First-principles data

crystal & space group & system & theory & remark & result \\
\hline
orthorhombic nickel monosilicide & Pnma & MnP prototype, b < a < c setting, [001] tensile loading, other stresses relaxed to zero & RPBE & the same calculation in r2SCAN missed its lab check; the functionals may not fail in the same way; not well converged with the k-mesh, so an early peak may not be real & theoretical tensile strength, taken at the first true-stress peak 13.3 GPa \\
aluminum nitride & P6$_{3}$mc & ordered alloy with yttrium at a site fraction x = 1/6 on the aluminum sublattice, wurtzite, charge-neutral Al$_{5}$YN$_{6}$ supercell, space group P31m, uniaxial tension along [0001], other stress components relaxed & HSE06 on r2SCAN geometries & not checked against measurements; earlier instabilities weren't tested & ideal tensile strength estimated at the r2SCAN peak strain 32.8 GPa \\
silicon & Fd-3m & ordered alloy with arsenic at a site fraction x = 1/16 on the silicon sublattice, neutral Si$_{15}$As supercell, space group F-43m, uniaxial tension along [111], all other stress components relaxed & DFT (PBEsol) & not checked against measurements; earlier instabilities weren't tested & theoretical tensile strength, taken at the first true-stress peak 17.4 GPa; engineering strain at the peak of the tensile stress–strain curve 17.5 %; change in ideal tensile strength relative to the pure host -14.0 % \\
TaN & P-6m2 & WC-type structure, under a constant hydrostatic pressure of 4 GPa, in tension along [0001], other stresses relaxed, stress and strain counted from the hydrostatic state & DFT (PBEsol) & not checked against measurements; in r2SCAN an instability sets in before the peak & theoretical tensile strength, taken at the first true-stress peak 123.4 GPa; engineering strain at the peak of the tensile stress–strain curve 32.5 % \\
hexagonal zinc oxide & P6$_{3}$mc & WZ, [10-10] tension, other σ$_{ij}$ = 0 & DFT (PBEsol) & the same calculation in r2SCAN missed its lab check & theoretical tensile strength, taken at the first true-stress peak 18.4 GPa \\
cubic silicon carbide & F-43m & under uniaxial tension along [100], all other stress components relaxed & DFT (PBEsol) & the same calculation in r2SCAN missed its lab check & theoretical tensile strength, taken at the first true-stress peak 92.2 GPa \\
Ru & P63/mmc & in tension along [10-10], other stresses relaxed & DFT (PBEsol) & the same calculation in r2SCAN missed its lab check & theoretical tensile strength, taken at the first true-stress peak 42.7 GPa \\
gallium arsenide & F-43m & ordered alloy with aluminum at a site fraction x = 1/8 on the gallium sublattice, neutral Ga$_{7}$AlAs$_{8}$ supercell, space group F-43m, uniaxial tension along [111], all other stress components relaxed & r2SCAN meta-GGA & not checked against measurements; earlier instabilities weren't tested & theoretical tensile strength, taken at the first true-stress peak 13.3 GPa; engineering strain at the peak of the tensile stress–strain curve 15 %; change in ideal tensile strength relative to the pure host 1.0 % \\
rhombohedral lithium niobate & R3c & LiNbO$_{3}$-type crystal, [0001] tensile test, cell otherwise free to relax & RPBE & the same calculation in r2SCAN missed its lab check; in r2SCAN an instability sets in before the peak & theoretical tensile strength, taken at the first true-stress peak 17.1 GPa \\
Σ5 (310)[001] symmetric tilt grain boundary in bcc Mo & - & 52-site bicrystal supercell, smallest width 5.2 Å, 13 Å between boundaries, stretched along the boundary normal at 0 K with lateral dimensions fixed, 450 eV energy cutoff & r2SCAN meta-GGA & not checked against measurements; usually a few % past an instability & ideal tensile strength σ$_{max}$ (peak normal stress) 30.9 GPa \\
hexagonal gallium nitride & P6$_{3}$mc & wurtzite, [0001] tension at a fixed hydrostatic pressure of 4 GPa, other stress components relaxed, stress and strain relative to the hydrostatic state & r2SCAN meta-GGA & not checked against measurements & theoretical tensile strength, taken at the first true-stress peak 39.5 GPa; engineering strain at the peak of the tensile stress–strain curve 15 % \\
fcc Al bicrystal with substitutional Cd at its Σ5 (210)[001] symmetric tilt boundary & - & one Cd atom per 0.18 nm² of GB area, tension normal to the GB at 0 K, lateral lattice parameters fixed, 32-site bicrystal, minimum width 4.0 Å, GB spacing 15 Å & DFT (PBEsol) & not checked against measurements; usually a few % past an instability & ideal tensile strength σ$_{max}$ (peak normal stress) 8.7 GPa \\